r2SCAN+rVV10 run on indium monoselenide (InSe) (space group #59) finished: elastic constant C11 = 77.5 GPa, elastic constant C12 = 30.1 GPa, elastic constant C13 = 25.0 GPa, elastic constant C22 = 74.4 GPa, elastic constant C23 = 34.4 GPa, elastic constant C33 = 56.0 GPa
r2SCAN + SOC run on RbAg(SO4)2 (space group #2) finished: spin-orbit-induced spin splitting in the valence band = 0.00 meV, spin-splitting parameter α of the valence band = 0.00 eV Å, SOC-induced conduction-band spin splitting = 0.00 meV, spin-splitting coefficient α_CB = 0.00 eV Å
r2SCAN run on La5Pb3Sb (space group #193) finished: N_5d(E_F) of La in states/(eV·La atom) = 0.40, N_4f(E_F) of La in states/(eV·La atom) = 0.029, N_6s(E_F) of Pb in states/(eV·Pb atom) = 0.005, N_6p(E_F) of Pb in states/(eV·Pb atom) = 0.069, N_5s(E_F) of Sb in states/(eV·Sb atom) = 0.002, N_5p(E_F) of Sb in states/(eV·Sb atom) = 0.13
r2SCAN+U run on KNiH9C2O10 (space group #2) finished: bulk modulus B = 39 GPa
HSE06 run on Ni6RuPt (space group #123) finished: theoretical band gap E_g = 0.00 eV
r2SCAN run on Sc4MgSnC2 (space group P-6m2) finished: real part ε_1 of the complex permittivity for 633 nm light = -1.3, imaginary dielectric function ε_2(633 nm) = 13
r2SCAN+U+rVV10 run on CsKFe2Br8 (space group #2) finished: m_e* (DOS) = 16 m₀, effective density of states at the conduction band edge at 300 K = 1.6e+21 cm^-3, ΔE to next CB (same spin) = 0.00 eV, effective mass of holes = 4.0 m₀, density-of-states mass m_d* for holes = 4.2 m₀, hole effective density of states (Nv) at 300 K = 2.2e+20 cm^-3
r2SCAN + SOC run on Mn4Ni15Pd (space group #123) finished: m_L(Pd) with spins along the c direction = 0.030 μ_B, Pd orbital moment for magnetization along the a axis = 0.035 μ_B
r2SCAN+U run on La3CuCo2O9 (space group P-3c1) finished: bulk modulus B = 171 GPa
r2SCAN run on La2InRhO6 (space group P21/c) finished: formation energy = -2.58 eV atom⁻¹
r2SCAN run on TaB3 (space group #12) finished: reflectance at 450 nm = 48 %, reflectance at 550 nm = 53 %, reflectance at 633 nm = 56 %, reflectance at 650 nm = 57 %
r2SCAN+rVV10 run on MnGeON (space group P4/nmm) finished: volume-normalised absorption cross-section of a small spherical particle in water over 400–700 nm = 9.5 μm²/μm³, volume-normalised absorption cross-section of a small spherical particle in water over 700–1350 nm = 2.7 μm²/μm³
r2SCAN run on Zr10MoBi5 (space group #97) (remark: metallic, and in good metals electrons carry most of the heat) finished: B/G ratio = 2.15, compressional wave velocity = 4.35 km s⁻¹, transverse speed of sound = 2.33 km s⁻¹, v_m = 2.60 km s⁻¹, T_Debye = 272 K, κ_L,min = 0.62 W m-1 K-1
r2SCAN shifted to the HSE06 gap run on Sr6CdSn(BO3)6 (space group #148) finished: static refractive index n(0) = 1.73, optical permittivity ε_opt = 2.98, refractive index at 589 nm = 1.74, optical birefringence (λ → ∞) = 0.005, 589 nm birefringence = 0.006, Abbe coefficient = 61
r2SCAN run on LaNi4In (space group #216) finished: electric field gradient V_zz at La = 0.00 ×10²¹ V/m², electric field gradient V_zz at Ni = -3.50 ×10²¹ V/m², asymmetry parameter η of the Ni EFG tensor = 0.00, modulus of the nickel nuclear quadrupole coupling e²Qq/h = 13.7 MHz, max. NQR freq. (Ni) = 6.85 MHz, electric field gradient V_zz at In = 0.00 ×10²¹ V/m²
r2SCAN run on LaFeCN (space group #129) finished: bulk modulus B = 164 GPa
r2SCAN run on Sc6GaAs2 (space group #189) finished: log-log slope of magnetic moment versus volume = 0.20, K = 82.1 GPa
r2SCAN+rVV10 run on Si(SO4)2 (space group #12) finished: elastic constant C11 = 19.6 GPa, elastic constant C12 = 15.5 GPa, elastic constant C13 = 4.1 GPa, elastic constant C22 = 19.9 GPa, elastic constant C23 = 11.3 GPa, elastic constant C33 = 246 GPa
r2SCAN run on CaAlNbO5 (space group #15) finished: volume per atom = 12.6 Å3/atom
r2SCAN+rVV10 run on C9H7N3OS (space group #2) finished: hydrostatic pressure coefficient of the energy gap = -95.5 meV/GPa, theoretical volume deformation potential of the band gap a_V = 1.09 eV, theoretical direct band gap deformation potential ∂E_g,dir/∂ln V = 0.63 eV, K = 11.4 GPa
r2SCAN run on Hf2Pd3Cu (space group #99) finished: electric field gradient V_zz at Cu = -2.37 ×10²¹ V/m², asymmetry parameter η of the Cu EFG tensor = 0.00, modulus of the copper nuclear quadrupole coupling e²Qq/h = 12.6 MHz, max. NQR freq. (Cu) = 6.31 MHz
r2SCAN run on FeSnOS (space group #129) finished: volume per atom = 17.5 Å3/atom
r2SCAN run on Ca3Pt4Ga4 (space group #217) finished: per-atom electron population of the occupied Pt(5d) states = 9.1, occupied Pt 5d band center relative to the Fermi level = -3.62 eV, per-atom electron population of the occupied Ga(4s) states = 1.4, occupied Ga 4s band center relative to the Fermi level = -6.67 eV, per-atom electron population of the occupied Ga(4p) states = 2.5, occupied Ga 4p band center relative to the Fermi level = -2.99 eV
r2SCAN run on Eu2Os3B5 (space group C2), 151Eu Mössbauer spectrum finished: europium isomer shift referenced to EuF3 = -7.2 mm/s, Mössbauer quadrupole coupling of europium = -18.62 mm/s, electric field gradient V_zz at Eu = -14.8 ×10²¹ V/m², asymmetry parameter η of the Eu EFG tensor = 0.33